formula  space group  system  functional  remark  result
HfEuS₃  Pnma  (001)-oriented surface, film thickness 12.9 Å  HISS  -  calculated band-gap energy 1.87 eV
SnB₂TiO₆  R-3  Ta replacing Ti, 1 in every 4 substituted  LAK  -  net magnetic moment of the simulation cell (spin only) 1 μB; largest atomic spin magnetic moment 0.584 μB
Zr₅S₂Se₈  C2/m  neutral Se-site vacancy (site 4 of 4), 30-atom host supercell  r²SCAN+D3(BJ)-ATM  doubtful: the moment doesn't fit the electron count, so bands are partly filled on this k-mesh  net magnetic moment of the simulation cell (spin only) 1.108 μB; largest atomic spin magnetic moment 0.289 μB
Ge2Si5C5Sn2  R3m  neutral Cu interstitial, 42-atom cell  r2SCAN meta-GGA  -  maximum host-atom displacement Δr_max 2.430 Å
Zn₂Cd₅Se₇  R3m  Te replacing Se (site 3 of 7), 1 in every 21 substituted  r²SCAN+rVV10  doubtful: it includes the strain energy of another functional's geometry  substitution energy E_sub 0.37 eV
InGa2AlSe4  P3m1  Zn substituting for Al (next to 1 In and 3 Se), 1 in 6  r²SCAN+D3(BJ)  -  lattice parameter along the a axis 3.826 Å; cell parameter along the c axis 32.30 Å; mean dopant-site bond length (CN = 4) 2.505 Å; volume change per atom -0.887 %
NbAlO₄  I4₁md  Hg replacing Al, 1 in every 6 substituted  HSE06 hybrid DFT  doubtful: a missing or small moment may come from starting with too little spin, or none  substitution energy E_sub 9.95 eV
TlK₂Br₃  Immm  (001)-oriented surface, film thickness 13.9 Å  r2SCAN meta-GGA  -  γ_surf 0.25 J/m²
Ca₄BaTe₅  C2/m  -  TM  -  calculated band-gap energy 1.58 eV
Pt₄SnSe₁₀  P-3m1  neutral Pt self-interstitial, 45-atom cell, chemical potentials of the pure elements  r²SCAN+D3(BJ)  -  defect formation energy 1.37 eV
Ti3Nb13  Amm2  Hf substituting for Nb (site 2 of 7), 7.69% Hf  MS0  -  N(E) within ~0.4 eV of EF 1.463 states/eV per atom
Zn₄RhSc  F-43m  -  HSE06 hybrid DFT  -  calculated widest gap in the density of states around EF 0.577 eV; calculated HOMO-LUMO gap 0.577 eV